Computed values

Formula; Symmetry; Method; Energy of mixing from Zr2TiPd2Ni2As4 and Hf2TiPd2Ni2As4 in the Pm structure [meV/atom]
HfZrTiPd2Ni2As4; Pm; r2SCAN; 0.628